| Compound | Symmetry | System | measured | Method | Remark | Static dielectric constant ε0 |
|---|---|---|---|---|---|---|
| trigonal magnesium cadmium sulfide (MgCd₂S₃) | P3̄m1 | - | - | DFT-r2SCAN | - | 23 |
| triclinic Na₂BeGeSe₃S | P1 | - | - | DFT-PBEsol | - | 11 |
| monoclinic Al₂SSe₂ | Cc | (010) plane strained biaxially by +2% | - | DFT-r2SCAN | - | 8 |
| cubic intermetallic LiNbPtCd | F4̄3m | - | - | DFT-PBEsol | doubtful | 38 |
| trigonal indium gallium aluminum phosphide (InGaAl₄P₆) | P3m1 | (0001) plane strained biaxially by -3% | - | DFT-r2SCAN | - | 10 |
| cinnabar (mercuric sulfide) | - | - | static permittivity 20 (cinnabar, at 1 MHz) | DFT-PBEsol | doubtful | 22 |
| double perovskite Ba₂ScSbO₆ | - | (001) plane strained biaxially by +2.25% | unstrained Ba2ScSbO6 (tetragonal): static permittivity 24.3 (at 1 MHz) | DFT-PBEsol | - | 29 |
| titanite-type CaGe₂O₅ | C2/c | (001) plane strained biaxially by +1% | unstrained CaGe2O5 (phase not stated): static permittivity 10.9 (ceramic, at 10 GHz) | DFT-PBEsol | - | 12 |
| monoclinic stannic oxide (SnO₂) | C2/m | - | SnO2 (P42/mnm): static permittivity 9 (ceramic) | DFT-PBEsol | - | 9 |
| hexagonal silver copper aluminum oxide (AgCuAl₂O₄) | P6̄m2 | (0001) plane strained biaxially by -1.2% | - | DFT-PBEsol | - | 10 |
| 15R-zinc(II) sulfide | - | uniaxial strain ∥ [112̄0]: +3.6% | unstrained ZnS (cubic, F-43m): static permittivity 8 (298 K) | DFT-r2SCAN | - | 9 |
| monoclinic Mg₂ZnCd₃Se₂Te₄ | C2 | - | - | DFT-r2SCAN | - | 9 |